alpha-quartz SiO2 (space group P3221), F on O's site next to Mg on Si's site, charge 0, spin 1/2, about C1 symmetry, nucleus: O with 2 Si at 1.60 to 1.62 Å, 2.56 Å from the atom with the most spin
functional: DD-PBE0 on HSE06 geometries
remark: HSE06, which gave the structure, may spread the hole too far
a_iso(¹⁷O): -8.37 MHz
electron–nuclear dipolar coupling constant T for ¹⁷O (A∥ = A_iso + 2T): -5.34 MHz
CQ(¹⁷O): -5.23 MHz
Voronoi spin population of the atom: 0.025 electrons

m-HfO₂, N_O–N_O, charge +3, spin 1/2, on the O site with 3 Hf at a mean 2.08 Å and the O site with 3 Hf at a mean 2.08 Å, about C1 symmetry, nucleus: O with 4 Hf at 2.09 to 2.35 Å, 2.71 Å from the atom with the most spin
functional: r²SCAN on HSE06 geometries
remark: in a test radical the isotropic part was over 25% off the all-electron value
a_iso(¹⁷O): -4.57 MHz
electron–nuclear dipolar coupling constant T for ¹⁷O (A∥ = A_iso + 2T): -1.72 MHz

α-Al₂O₃, Ge_Al–Hᵢ, charge -1, spin 1/2, about C3 symmetry, nucleus: O with 3 Al at 1.80 to 1.90 Å, 2.46 Å from the atom with the most spin, mean of 3 alike
functional: PBEsol on HSE06 geometries
a_iso(¹⁷O): -44.0 MHz
electron–nuclear dipolar coupling constant T for ¹⁷O (A∥ = A_iso + 2T): -10.2 MHz
CQ(¹⁷O): 2.19 MHz
Voronoi spin population of the atom: 0.071 electrons